First-principles data

Calculations on Ca3BeN2O (P4/mmm) with hybrid DFT (HSE06) yield a computed band gap of 2.3 eV.